First-principles data

formula	symmetry	system	functional	remark	result	expt.
KLi$_{2}$LaBi$_{2}$	P-3m1, trigonal	-	DFT (r2SCAN)	-	m$_{h}$* (harmonic average over directions) 0.253 m₀; Hill shear modulus 20.46 GPa; Young's modulus (Voigt–Reuss–Hill average) 47.66 GPa; C11 67.89 GPa; C12 7.32 GPa	-
W$_{2}$TiS$_{5}$Te	Cm, monoclinic	(001)-plane biaxial strain: -1%	rev-vdW-DF2	-	volume 19.6 Å^3/atom	-
C$_{6}$H$_{8}$Cl$_{2}$N$_{2}$Pd	P2/c, monoclinic	+2% (010) biaxial strain, out-of-plane dimension fixed	r2SCAN+rVV10	doubtful	m$_{h}$* (harmonic average over directions) 1.219 m₀	-
Pt$_{2}$ZnGe$_{2}$	P-3m1, trigonal	-	hybrid DFT (HSE06)	-	C33 245.2 GPa; C44 46.48 GPa; isotropic Poisson ratio (VRH) 0.376; longitudinal sound velocity v$_{l}$ (polycrystalline) 3.948 km s⁻¹; polycrystalline shear wave velocity 1.759 km s⁻¹; Debye temperature from elastic constants 230.5 K	-
Ge5Si3C6	Cm	+1% biaxial strain in the (001) plane	DFT-PBEsol	-	volume 12.9 Å^3/atom	-
NbGeC2	P3m1	-	SevenNet-l3i5 (machine-learned potential)	-	Hill shear modulus 67.15 GPa; Young's modulus (Voigt–Reuss–Hill average) 178.9 GPa; C11 282.8 GPa; C12 118.1 GPa; C13 122.3 GPa; C33 307.3 GPa	-
HfSiC$_{2}$	P-4m2, tetragonal	-	DFT (r2SCAN)	-	lowest ω$_{opt}$(Γ) (< 0 if imaginary) 227.6 cm-1	-
Cu$_{7}$Sn$_{3}$	C2/m, monoclinic	+3% strain along [001], no Poisson relaxation	DFT (r2SCAN)	-	DOS within ~0.2 eV of E$_{F}$ 0.298 states/eV per atom	-
HfCoSi	Pnma, orthorhombic	(001)-plane biaxial strain: -1.2%	DFT-PBEsol	-	volume 13.8 Å^3/atom	-
Fe$_{5}$CoRh$_{2}$	I4/mmm, tetragonal	-	vdW-DF2	-	DOS within ~0.4 eV of E$_{F}$ 0.961 states/eV per atom; degree of spin polarisation around E$_{F}$ -44.24 %; maximum local spin moment 2.767 μ_B	-
SrW$_{2}$O$_{6}$	P-31m, trigonal	-	DFT (r2SCAN)	-	E$_{form}$ -2.42 eV/atom	-
YbPd2Pt	P4/mmm	+0.8% biaxial strain in the (001) plane	SevenNet-0 (machine-learned potential)	-	volume 17.1 Å^3/atom	-
MoCrW	P-4m2, tetragonal	-	PET-OMat-S (machine-learned potential)	-	compression modulus 240 GPa	-
CrMnAl2	P4/mmm	-	hybrid DFT (HSE06)	-	DOS within ~0.2 eV of E$_{F}$ 0.337 states/eV per atom; degree of spin polarisation around E$_{F}$ 13.36 %; maximum local spin moment 3.903 μ_B	-
UFeGa	P-62m, hexagonal	+2.4% [0001] uniaxial strain	DFT-PBEsol	-	length of lattice vector a 6.371 Å; lattice parameter c 4.010 Å; calculated density 12.85 g cm⁻³; mean nearest-neighbor separation 2.565 Å; smallest first-neighbour distance of iron 2.493 Å; largest Fe–ligand distance in the first coordination shell 2.763 Å	unstrained UFeGa (Fe2P type, P-62m): a = 6.731 Å
C$_{2}$H$_{6}$Zn	P2$_{1}$/c, monoclinic	-	HSE06+D3(BJ)	-	computed electronic band gap 5.51 eV	-